DFT results

Task: estimate the DFT-LDA result for neutral antisite germanium on the silicon sublattice (Ge_Si) (site 2 of 2) in ordered Ge0.25Si0.75O2 (C2) (24-atom cell, chemical potentials of the pure elements).
Answer: E_f 3.63 eV

Q: What does DFT (PBEsol) give for a neutral vacancy on the tin sublattice (V_Sn) in SnCdTe2 (R-3m) (28-atom cell, chemical potentials of the pure elements)?
A: The E_f is 0.72 eV.

Q: What does r2SCAN+SOC give for a neutral Ge vacancy in CaCdZn4Ge2 (R-3m) (32-atom cell, from the pure elements) (remark: doubtful: it includes the strain energy of another functional's geometry)?
A: The E_f is 1.13 eV.

Task: estimate the MACE-MPA-0 (machine-learned potential) result for neutral antisite yttrium on the scandium sublattice (Y_Sc) (site 2 of 2) in YSc2InN4 (I-4m2) ((001) biaxial strain ε = +2.25%, 32-atom cell, relative to the pure elements).
Answer: E_f 0.45 eV